Ba3In2Ge2 (C2/m) / r2SCAN meta-GGA / ΔEf -0.61 eV atom⁻¹
Ag2SnTeO6 (C2/m, #12) / r2SCAN meta-GGA / average Bader volume per Ag atom 16.1 Å³ / average Bader volume per Sn atom 9.7 Å³ / average Bader volume per Te atom 8.4 Å³ / average Bader volume per O atom 11.6 Å³
Cu2(SeO3)2·H2O (P2_1/c, #14) / r2SCAN meta-GGA / magnetic moment per atom 0.08 μ_B/atom
Na5MnS4 (Pmmn, #59) / r2SCAN meta-GGA / me* along a 1.9 mₑ / electron effective mass along b 3.5 mₑ / me*[001] 9.4 mₑ
USb2S6 (C2/m, #12) / r²SCAN+SOC / valence-band spin-splitting energy 0.00 meV / valence-band spin-splitting coefficient α 0.00 eV Å / SOC-induced conduction-band spin splitting 0.00 meV / spin-splitting coefficient α for conduction electrons 0.00 eV Å
PbCd2F6 (C2/m, #12) / r2SCAN meta-GGA / computed smallest direct band-gap energy Eg,dir 4.56 eV / computed band gap in the presence of spin-orbit coupling 3.48 eV
HfZr5In6 (Immm, #71) / r2SCAN meta-GGA / Hf 5d partial density of states at the Fermi level per eV per Hf atom 0.90 / Zr 4d partial density of states at the Fermi level per eV per Zr atom 0.93 / In 5s partial density of states at the Fermi level per eV per In atom 0.024 / In 5p partial density of states at the Fermi level per eV per In atom 0.18
Li4MnPdO6 (C2, #5) / r²SCAN+U / mean Bader charge on lithium atoms 0.90 e / mean Bader charge on manganese atoms 1.99 e / mean Bader charge on palladium atoms 1.44 e / mean Bader charge on oxygen atoms -1.17 e
BaTiTeO6 (P-31c, #163) / r2SCAN meta-GGA / Te–O nearest-neighbor distance 1.93 Å / Ti–O nearest-neighbor distance 1.97 Å / Ba–O nearest-neighbor distance 2.71 Å
NaNiIO6 (P312, #149) / r2SCAN meta-GGA / electron band mass 4.40 mₑ
C8H16Ba2O14 (P-1, #2) / r²SCAN+rVV10 / average Bader volume per Ba atom 23.9 Å³ / average Bader volume per H atom 2.9 Å³ / average Bader volume per C atom 6.3 Å³ / average Bader volume per O atom 17.1 Å³
U2Pt2In (P4/mbm) / r2SCAN meta-GGA / bare plasma frequency ωpl 2.03 eV / root mean square (RMS) electron velocity on the Fermi surface 1.88 ×10⁵ m/s / resistivity–mean free path product (ρλ) 25.2 ×10⁻¹⁶ Ω m² / min. plasma freq. 1.96 eV / maximum plasma energy ħω_p 2.16 eV / product of bulk resistivity and mean free path (ρ0λ) along the optimal axis 21.4 ×10⁻¹⁶ Ω m²
CaY4Rh5 (P4/mmm) / r2SCAN meta-GGA / position of the reflectivity dip 450 nm / reflectivity at the bottom of the spectral dip 33 %
Sc2Ag4Zn5 (Fmmm, #69) / r2SCAN meta-GGA / ρλ along the worst axis 19.0 ×10⁻¹⁶ Ω m²
C10H8CdCl2N2 (C2/c, #15) / r²SCAN+rVV10 / bulk modulus 16 GPa
Cu3AsO4 (P-43m, #215) / r2SCAN meta-GGA / ΔEf -0.72 eV atom⁻¹
Y2AuSb4 (P-4m2, #115) / r²SCAN+rVV10 / bare plasma frequency ωpl 5.19 eV / root mean square (RMS) electron velocity on the Fermi surface 8.42 ×10⁵ m/s / resistivity–mean free path product (ρλ) 16.8 ×10⁻¹⁶ Ω m² / min. plasma freq. 2.78 eV / maximum plasma energy ħω_p 6.05 eV / product of bulk resistivity and mean free path (ρ0λ) along the optimal axis 12.8 ×10⁻¹⁶ Ω m²
Pb3CdCl8 (C222, #21) / r²SCAN shifted to the HSE06 gap+SOC / refractive index along the a axis at 589 nm 2.13 / nb(589 nm) 2.04 / refractive index at 589 nm for light polarized along c 2.20
Hf2ZrRu3 (P-3m1), 99Ru Mössbauer spectrum / r2SCAN meta-GGA / mean IS (vs. metallic Ru) -0.08 mm/s
Fe3Rh (Fm-3m, #225) / r2SCAN meta-GGA / imaginary part of the dielectric constant due to interband transitions at 0.5 eV 43 / imaginary part of the dielectric constant due to interband transitions at 0.75 eV 57 / imaginary part of the dielectric constant due to interband transitions at 1 eV 38 / imaginary part of the dielectric constant due to interband transitions at 1.25 eV 36 / imaginary part of the dielectric constant due to interband transitions at 1.5 eV 29 / imaginary part of the dielectric constant due to interband transitions at 2 eV 25
PuNi (Cmcm, #63) / r2SCAN meta-GGA / plutonium 6d occupation number per atom 2.5 / occupied Pu 6d band centre relative to EF -2.36 eV / plutonium 5f occupation number per atom 5.3 / occupied Pu 5f band centre relative to EF -1.19 eV / nickel 3d occupation number per atom 8.8 / occupied Ni 3d band centre relative to EF -2.14 eV
Ca2TiNi3As4 (P-4m2) / r2SCAN meta-GGA / Ni–As nearest-neighbor distance 2.37 Å / Ti–As nearest-neighbor distance 2.52 Å / Ca–As nearest-neighbor distance 3.10 Å
MgIn (I41/amd) / r2SCAN meta-GGA / average Bader volume per Mg atom 8.7 Å³ / average Bader volume per In atom 37.3 Å³
Ca2Au3GaAl4 (P-4m2) / r2SCAN meta-GGA / position of the reflectivity dip 740 nm / reflectivity at the bottom of the spectral dip 60 %